Simulation summary

- Na5Pr4Si4O16F [I-4], aluminum substituting for silicon: r²SCAN with HSE06 band edges ZPL of the conduction-band-to-defect transition (initial charge state 0) 4.92 eV, reorganization energy for electron capture by the q = 0 defect 1.13 eV, average phonon energy for electron capture in charge state 0 57 meV, Huang–Rhys factor S (lower bound, electron capture, q = 0) 19.7, classical barrier height Eb for radiationless electron capture at defect charge 0 3.19 eV, luminescence peak if a centre of charge 0 captures an electron radiatively 3.79 eV
- Pb3GeO5 [P2_1], carbon substituting for oxygen, site 2a at 0.2 0.54 0.4: r²SCAN with HSE06 band edges zero-phonon line (ZPL) for hole capture at q = +1 1.68 eV, reorganisation energy λ for hole capture by a centre of charge +1 0.55 eV, mean phonon energy ħω for hole capture at q = +1 73 meV, classical NMP hole-capture barrier (initial charge state +1) 0.59 eV, emission maximum assuming radiative hole capture by a center of charge +1 1.13 eV, PL band width W(300 K) for hole capture by the +1 state 0.50 eV
- Cu3Ga3Te4Se2 [C2], cobalt substituting for copper, site 4c at 0.13 0.51 0.38: r²SCAN+rVV10 with HSE06 band edges (remark: further charges may be stable) ZPL of the conduction-band-to-defect transition (initial charge state +1) 0.87 eV, reorganization energy for electron capture by the q = +1 defect 0.14 eV, average phonon energy for electron capture in charge state +1 17 meV, Huang–Rhys factor S (lower bound, electron capture, q = +1) 7.8, classical barrier height Eb for radiationless electron capture at defect charge +1 1.00 eV, luminescence peak if a centre of charge +1 captures an electron radiatively 0.74 eV
- monoclinic La2Ti2O7, titanium interstitial: DD-RSH-CAM zero-phonon line (ZPL) for hole capture at q = +3 3.92 eV, reorganisation energy λ for hole capture by a centre of charge +3 1.35 eV, mean phonon energy ħω for hole capture at q = +3 79 meV, lower bound on the Huang–Rhys factor S for hole capture in charge state +3 17.0, classical NMP hole-capture barrier (initial charge state +3) 1.22 eV, emission maximum assuming radiative hole capture by a center of charge +3 2.57 eV